First-principles data

PBEsol + Boltzmann transport with a constant relaxation time gives hexagonal Laves phase MoBe2 (cell and coordinates from the r²SCAN meta-GGA) (remark: the same calculation in r2SCAN missed its lab check on Hall coefficients for a constant mean free path; the mean Hall coefficient's sign depends on the scattering that is assumed) an ordinary weak-field Hall coefficient at 295 K (negative if electron-like) (field along a) of -3.52 ×10⁻¹⁰ m³/C, an ordinary weak-field Hall coefficient at 295 K (negative if electron-like) (field along c) of 0.906 ×10⁻¹⁰ m³/C and an ordinary weak-field Hall coefficient at 295 K (negative if electron-like) (averaged over directions) of -2.05 ×10⁻¹⁰ m³/C.
scalar-relativistic PBE0 gives a neutral Mg atom interacting with a neutral W atom in vacuum (zero of energy at infinitely separated atoms, lowest electronic state obtained) (remark: not checked against measurements; lacks spin-orbit coupling, which matters here) an interaction energy (0.9 Å apart) of 165.0 eV, an interaction energy (1 Å apart) of 108.7 eV, an interaction energy (1.1 Å apart) of 72.31 eV, an interaction energy (1.2 Å apart) of 47.70 eV, an interaction energy (1.3 Å apart) of 31.81 eV and an interaction energy (1.4 Å apart) of 21.74 eV.
r2SCAN molecular dynamics predicts that one impact of a neutral 25 eV Ar atom on initially clean buckled-dimer Si(100)-p(2×2) with 13.5 F atoms added per nm² (incident along the normal, aimed at a point 0.1 Å from the highest Si atom, on a line that passes 1.30 Å from F 0.8 Å above the top and 1.50 Å from F 0.6 Å above the top, slab at 0 K, depths below the host's highest atom, negative above it) (remark: one trajectory, not a mean) has a gain in potential energy (at 60 fs) of 12.28 eV, a gain in potential energy (at 81.4 fs) of 15.34 eV, a gain in potential energy (at 102.4 fs) of 14.40 eV, a gain in potential energy (at 123.1 fs) of 13.37 eV, a gain in potential energy (at 165.1 fs) of 13.65 eV and a gain in potential energy (at 542.2 fs) of 7.23 eV.
r2SCAN+rVV10//rev-vdW-DF2 predicts that the conversion of adsorbed Ni(C2H5)Cl and adsorbed hydrogen into adsorbed NiCl and adsorbed C2H6 on Ni(111) (remark: the same calculation in rev-vdW-DF2 missed its lab check; the saddle is only one stage's, and another may be higher; DFT didn't follow the whole path) has an activation barrier from the separately adsorbed reactants of 0.56 eV.
r2SCAN+rVV10 predicts that the reaction O-H* + MoCl5 → O-MoCl4* + HCl at a full inhibitor layer of acetic acid (bound by AcOH + OH* → C2H3O2* + H2O; 3.9 per nm²), less one molecule per cell, on a-Ta2O5 with a surface OH coverage of 4.7 per nm² (surface cell area 1.27 nm²) (remark: one patch of a glass that a learned potential made; the slab has a lower form) has a reacting H-Cl distance at the transition state of 1.53 Å, a reacting Mo-O distance at the transition state of 1.85 Å, a reacting O-H distance at the transition state of 1.24 Å and a reacting Mo-Cl distance at the transition state of 2.76 Å.
RPBE//rev-vdW-DF2 predicts that Ta(NH2)I(ads) → Ta(NH2)(ads) + I(ads) on ε-TaN(10-11) (N termination) has an activation barrier from the adsorbed reactant of 0.39 eV.
r2SCAN with half a core hole gives an O atom (neighbours Ga at 1.95 Å (which has 5 O), Zn at 2.06 Å (4 O), In at 2.12 Å (5 O), In at 2.29 Å (5 O); 1.58 Å from the defect) at an O vacancy (charge +2; the missing O was bonded to 1 In, 1 Ga and 2 Zn; nearest metals Ga at 2.0 Å, Zn at 2.1 Å, Zn at 2.2 Å, In at 2.4 Å and Ga at 3.5 Å) in amorphous InGaZnO4 (1 eV broadening, energy scale calibrated to ZnO's measured peak) (remark: not checked against measurements; a learned potential made the glass) a peak cross-section of the O K-edge absorption (1st of 5 peaks) of 1.28 Mb, a peak cross-section of the O K-edge absorption (2nd of 5 peaks) of 0.87 Mb, a peak cross-section of the O K-edge absorption (3rd of 5 peaks) of 0.80 Mb, a peak cross-section of the O K-edge absorption (4th of 5 peaks) of 0.85 Mb and a peak cross-section of the O K-edge absorption (5th of 5 peaks) of 0.50 Mb.
DFT-r2SCAN predicts that interstitial Cl in W [Im-3m] (most stable site, Cl next to 4 W) (remark: rough, from a coarse k-mesh) has a relaxation volume of 19.5 Å³.
CCSD(T)//ωB97X-D3(BJ) predicts that gaseous GeHBr3 (name: tribromogermane) (remark: not checked against measurements) has an adiabatic ionization energy of 10.29 eV, a vertical electron affinity of 0.42 eV, an adiabatic electron affinity of 1.63 eV and an anion vertical detachment energy of 3.08 eV.
r2SCAN-D4//PBE0-D3(BJ) gives gaseous CoI3 (remark: a ground state's spin is unsure; the program warned about an electronic state) an energy of the quintet relative to the triplet of -53.7 kJ/mol.
ωB97M-V//ωB97X-D3(BJ) gives the gas-phase dissociation BH2(AsH3)⁻ (rearranged) → BH(AsH3)⁻ (rearranged) + H (remark: not checked against measurements) a dissociation energy at 0 K of 4.02 eV.
r2SCAN+rVV10 predicts that a vdW heterobilayer (top layer HfS2, bottom layer ZrS2, 0° twist, AbC AbC stacking) (sites labeled bottom to top, uppercase for anions and lowercase for cations, strained to the same lattice parameter) (remark: not checked against measurements) has a valence band maximum relative to the vacuum above (at Γ) of -6.730 eV, a share of the valence band maximum on layer 1 from the bottom of 72 %, a share of the valence band maximum on layer 2 from the bottom of 28 %, a conduction band minimum relative to the vacuum above (at M) of -5.305 eV, a share of the conduction band minimum on layer 1 from the bottom of 96 % and a share of the conduction band minimum on layer 2 from the bottom of 4 %.
optB88-vdW//rev-vdW-DF2 predicts that the surface reaction Al(CH3CH(CH2)CH3)2(ads) + RhF6(ads) → Al(CH3CH(CH2)CH3)2F(ads) + RhF5(ads) on Al/Rh-terminated RhAl(110) (remark: the same calculation in rev-vdW-DF2 missed its lab check; a lower minimum lies just before the saddle; further bonds break past the saddle; the top lies below the separated reactants or products) has an activation barrier from the separately adsorbed reactants of -1.29 eV.
rev-vdW-DF2 predicts that K single atom + V_S(top) in free-standing 1H-NbS2 monolayer (remark: not checked against measurements) has a barrier to pass through the sheet from where it lands (from above) of 5.97 eV and a barrier to pass through the sheet from where it lands (from below) of 6.01 eV.
r2SCAN (VASP) gives Bi on Si's site at the double Shockley stacking fault (6,2) on (0001) in SiC [P63mc] (4H polytype, Zhdanov numbers counted towards the Si face, charge +1, relative to its hexagonal site in the bulk on the polar fault's lower-energy side) (remark: not checked against measurements; uncertain by about 0.01 eV from the potential step across the fault) a site energy (0.9 Å from the fault's middle towards the anion face, in cubic stacking) of 0.137 eV, a site energy (1.6 Å from the fault's middle towards the cation face, in cubic stacking) of 0.202 eV, a site energy (3.5 Å from the fault's middle towards the anion face, in cubic stacking) of 0.070 eV, a site energy (4.1 Å from the fault's middle towards the cation face, in cubic stacking) of 0.278 eV and a site energy (14.2 Å from the fault's middle towards the cation face, in cubic stacking) of 0.344 eV.
ωB97M-V//ωB97X-D3(BJ) gives the bimolecular gas-phase insertion step SiH2 + SiH2(CH3)2 → CH3SiH(CH3)SiH3 a reaction enthalpy at 298 K of -215.3 kJ/mol, a Gibbs energy of reaction at 100 °C and 1 bar of -162.3 kJ/mol, a Gibbs energy of reaction at 200 °C and 1 bar of -147.9 kJ/mol, a Gibbs energy of reaction at 300 °C and 1 bar of -133.6 kJ/mol and a Gibbs energy of reaction at 400 °C and 1 bar of -119.4 kJ/mol.
PBE0-D3(BJ)//ωB97X-D3(BJ) predicts that the reactant complex of the gas-phase protolysis NbCl5 + CH3OH → Nb(CH3O)Cl4 + HCl (singlet) (remark: not checked against measurements) has an enthalpy at 298 K relative to the separated reactants of -73.0 kJ/mol.
PBE0-D3(BJ)//ωB97X-D3(BJ) gives the reaction Ga(PH3)(g) → Ga(g) + PH3(g) (remark: not checked against measurements) a bond dissociation energy at 0 K of 0.33 eV.
rev-vdW-DF2 predicts that Hf(NH)Br2* → HfBr2* + NH* on Hf/N-terminated HfN(100) (remark: the program warned about an electronic state) has a Hf-N distance in the transition state (breaking bond) of 3.41 Å, a magnitude of the transition state's imaginary frequency (rigid slab) of 174 cm-1, a net Bader charge on the adsorbate in the transition state of -1.23 e and a zero-point correction to the forward barrier of -0.03 eV.
DFT-PBEsol predicts that randomly located tantalum vacancy defects (V_Ta) in TaC [Fm-3m, No. 225] (concentration 24% on the tantalum sublattice, 12.0 per 100 sites overall) (remark: some light atoms bonded to each other) has a density of 11.5 g/cm³ and a volume change from the perfect crystal with as many sites (uncertain by 0.5 points or more) of -1.9 %.
r2SCAN-D4//ωB97X-D3(BJ) gives the gas-phase dissociative ionization e⁻ + InHMe → InH⁺ + CH3 + 2 e⁻ (remark: not checked against measurements) a thermochemical threshold energy at 0 K of 8.99 eV.
DFT-r2SCAN gives erbium-doped wurtzite GaN (41.7% of cation sites) (unstressed single-domain crystal, disorder represented by a single Ga28Er20N48 quasirandom cell) (remark: not checked against measurements) a piezoelectric constant e33 of 1.83 C/m², a piezoelectric constant e31 of -0.57 C/m², a piezoelectric constant e15 of -0.29 C/m² and a piezoelectric constant e31,f of a clamped film of -1.69 C/m².
HSE06 (partly with r2SCAN force constants) + T-matrix and Boltzmann transport gives Zn replacing B in zinc-blende BAs (1×10²⁰ cm⁻³ of defects in the -1 charge state, neglecting phonon-carrier scattering) (remark: the same calculation in r2SCAN missed its lab check on dopants that give free carriers) a reduction of the lattice thermal conductivity at 300 K of 90 % and an added thermal resistivity at 300 K of 5.5 m K/kW.
PW6B95-D3(BJ)//ωB97X-D3(BJ) predicts that the gas-phase reaction Hf(CH3O)(MeCp)2(CH3) + Si(OH)(NH2)3 → Hf(OSi(NH2)3)(CH3O)(MeCp)2 + CH4 (second reactant: a molecular model of a silanol on nitride; surface modeled: silicon nitride) (remark: not checked against measurements) has an activation enthalpy at 298 K (from separated reactants, singlet path) of 17.3 kJ/mol.
DFT-r2SCAN gives C incorporated on the N sublattice neighboring O at an interstitial site (C(N)–O(i)) in beta-Si3N4 (charge +2, C1 symmetry, atom: the defect's O, with 1 C and 2 Si as neighbours) a single-atom (Einstein) wavenumber (stiffest axis, with all other atoms held) of 817 cm-1, a single-atom (Einstein) wavenumber (middle axis, with all other atoms held) of 565 cm-1 and a single-atom (Einstein) wavenumber (softest axis, with all other atoms held) of 404 cm-1.
harmonic transition-state theory on optB88-vdW//rev-vdW-DF2 predicts that the reaction TiF* → Ti* + F* on Si/Ti-terminated C54-TiSi2(131) (axes a < b < c) (remark: the same calculation in rev-vdW-DF2 missed its lab check on barriers) has a log10 of the forward rate constant in s⁻¹ (200 °C) of 0.2, a log10 of the forward rate constant in s⁻¹ (300 °C) of 2.4, a log10 of the forward rate constant in s⁻¹ (400 °C) of 4.0 and a log10 of the backward rate constant in s⁻¹ (300 °C, per site at unit coverages) of 6.8.
RPBE-D3//r2SCAN+rVV10 gives CH4 on the fluorinated (111) surface of bixbyite Y2O3 carrying 3.1 bridging F atoms per nm² (undissociated, 0.52 molecules/nm²) (remark: not checked against measurements) an adsorption energy (negative if bound) of -0.34 eV.
PBE0-D3(BJ)//ωB97X-D3(BJ) gives the gas-phase dissociative ionization e⁻ + InHBr → InBr + H⁺ + 2 e⁻ (remark: not checked against measurements) a thermochemical threshold energy at 0 K of 14.45 eV.
DFT-r2SCAN predicts that an O atom (bonded to 2 In and 1 Ga; 3.63 Å from the defect) at interstitial H (charge -1; as a hydroxyl; nearest metals In at 2.6 Å, Ga at 2.7 Å, In at 2.8 Å, In at 2.9 Å and In at 2.9 Å) in a-InGaZnO (In:Ga:Zn = 2:2:1) (remark: not checked against measurements; a learned potential made the glass; the structure isn't a minimum in HSE06; metals trap two of the electrons, and in HSE06 such forms are almost never as stable as charge +1; includes a lasting rearrangement of the glass; without the cell's charged background, about 0.2 eV higher per unit of positive charge; with the core hole its sign may differ) has an initial-state O 1s binding-energy shift (relative to its element's mean in the defect-free film) of -0.01 eV and an initial-state O 1s binding-energy shift (relative to the same atom without the defect) of -0.01 eV.
scalar-relativistic MP2 predicts that an isolated pair of neutral Be and Br atoms (lowest electronic state found, head-on collision, by centre-of-mass energy) (remark: not checked against measurements) has a distance of closest approach (at 1 eV) of 1.432 Å, a distance of closest approach (at 3 eV) of 1.368 Å, a distance of closest approach (at 10 eV) of 1.224 Å, a distance of closest approach (at 30 eV) of 1.020 Å, a distance of closest approach (at 100 eV) of 0.738 Å and a distance of closest approach (at 300 eV) of 0.519 Å.
PBEsol ΔSCF on r2SCAN+rVV10 geometries gives an In atom (in C2H6In; bonded to 2 C, and to 2 O of the surface) of the adsorbed product of the step O-H* + InMe3 → O-InMe2* + CH4 on hydroxylated anatase TiO2(001) surface (4.7 terminal OH/nm²) (adsorbed at a surface density of 0.78 × 10¹⁴ per cm²) (remark: its lab check passed, but had no case like this; the real surface's full reconstruction is left out; its calibration, in a metal, may not carry over; the product may have lower forms) a core-level In 3d5/2 binding energy (from the vacuum level of the adsorbate-free surface, calibrated to one measured line) of 449.94 eV.
HSE06-D3(BJ)//r2SCAN+rVV10 gives the reaction butanal → C4H7O* + H* (by C-H scission) on a-WO3 with 4.1 OH/nm² (W native oxide model) (surface cell area 1.46 nm²) (remark: r2SCAN+rVV10 missed its lab check on barriers; a higher saddle may lie on the way; an unconfirmed saddle; its electronic state is in doubt; one patch of a glass that a learned potential made) an activation barrier (from the adsorbed state) of 2.38 eV and a transition-state energy (relative to the separated reactants) of 1.38 eV.